Computed values

Formula & Symmetry & System & Functional & Remark & Result \\
\hline
CN6NbTi6 & R3m, no. 160 & spin-orbit: if heavy & isotropic Eliashberg theory in r2SCAN & - & isotropic Migdal–Eliashberg critical temperature 15.0 K \\
LiRu2Si & Fm-3m, no. 225 & spin-orbit: if heavy & isotropic Eliashberg theory in r2SCAN & - & isotropic Migdal–Eliashberg critical temperature 5.9 K \\
ErGa3 & Pm-3m, no. 221 & - & isotropic Eliashberg theory in r2SCAN & - & isotropic Migdal–Eliashberg critical temperature 3.2 K \\
InN2Ti3 & P6_3/mmc, no. 194 & - & isotropic Eliashberg theory in r2SCAN & - & isotropic Migdal–Eliashberg critical temperature 7.5 K \\
AlSi3Te6 & P312 & spin-orbit: if heavy & Eliashberg theory (on r2SCAN's linear response, with PBEsol's spin-orbit correction) & - & isotropic Migdal–Eliashberg critical temperature 2.1 K; anisotropic Eliashberg T_c (r2SCAN, with any spin-orbit correction) 2.3 K; dimensionless e-ph coupling constant 0.64; Allen-Dynes logarithmic average frequency ω_ln (r2SCAN, any SOC correction included) 10.2 meV; linear specific heat coefficient γ_el (r2SCAN, incl. any SOC correction) 17.67 mJ/(mol K²); r2SCAN London penetration depth λ_L in the clean limit, including any SOC correction 129 nm \\
AsSc6Se5 & C2/m, no. 12 & - & isotropic Eliashberg theory in r2SCAN & - & isotropic Migdal–Eliashberg critical temperature 0.4 K \\
AlB2 & P6/mmm & spin-orbit: if heavy & isotropic Eliashberg theory in r2SCAN & - & isotropic Migdal–Eliashberg critical temperature 2.7 K \\
Pb3Sn & P6_3/m, no. 176 & - & isotropic Eliashberg theory in PBEsol & relaxed again into space group P6_3/mmc & isotropic Migdal–Eliashberg critical temperature 5.5 K \\
Ti4SiN2 & Cmcm & - & isotropic Eliashberg theory in r2SCAN & - & isotropic Migdal–Eliashberg critical temperature 0.6 K \\
Li2Cu & Fmmm & spin-orbit: if heavy & isotropic Eliashberg theory in r2SCAN & - & isotropic Migdal–Eliashberg critical temperature 0.0 K \\
C49 HfSi2 & Cmcm & spin-orbit: if heavy & Eliashberg theory (on r2SCAN's linear response, with PBEsol's spin-orbit correction) & - & isotropic Migdal–Eliashberg critical temperature 0.0 K; anisotropic Eliashberg T_c (r2SCAN, with any spin-orbit correction) 0.0 K; dimensionless e-ph coupling constant 0.26; Allen-Dynes logarithmic average frequency ω_ln (r2SCAN, any SOC correction included) 23.6 meV; linear specific heat coefficient γ_el (r2SCAN, incl. any SOC correction) 1.96 mJ/(mol K²); λ_ep⟨(ħω)²⟩ in r²SCAN, including any correction for spin–orbit coupling 232 meV² \\
NbC8 & P6/mmm & - & isotropic Eliashberg theory in PBEsol & - & isotropic Migdal–Eliashberg critical temperature 2.2 K \\
Ir9Si5 & P-3m1, no. 164 & - & isotropic Eliashberg theory in r2SCAN & - & isotropic Migdal–Eliashberg critical temperature 1.4 K \\
Ga8Rh & I4/mcm, no. 140 & spin-orbit: if heavy & isotropic Eliashberg theory in r2SCAN & - & isotropic Migdal–Eliashberg critical temperature 4.8 K \\
Ti3Ru3AsP2 & P-6 & - & isotropic Eliashberg theory in r2SCAN & - & isotropic Migdal–Eliashberg critical temperature 12.2 K \\
Ti7N6 & R-3 & spin-orbit: if heavy & isotropic Eliashberg theory in r2SCAN & - & isotropic Migdal–Eliashberg critical temperature 0.8 K \\